Calculated properties

| Crystal | Symmetry | Case | Functional | Remark | Result |
|---|---|---|---|---|---|
| alpha-Al<sub>2</sub>O<sub>3</sub> | - | complex of a magnesium dopant on an aluminum site and a zirconium dopant on an aluminum site, charge +1, spin 1/2, about C1 symmetry, nucleus: Al with 6 O at 1.85 to 1.95 Å, 3.28 Å from the atom with the most spin | r²SCAN on HSE06 geometries | the sign means little, as η is near 1 | ²⁷Al nuclear quadrupole coupling constant (NQCC) 1.84 MHz |
| wurtzite AlN | P6<sub>3</sub>mc, #186 | technetium dopant on an aluminum site, charge -1, spin 5/2, about C3v symmetry, nucleus: Al with 4 N at 1.85 to 1.90 Å, 3.07 Å from the atom with the most spin, mean of 3 alike | PBEsol on HSE06 geometries | - | ²⁷Al nuclear quadrupole coupling constant (NQCC) -3.63 MHz; N↑ − N↓ in the atom's Voronoi cell 0.028 electrons |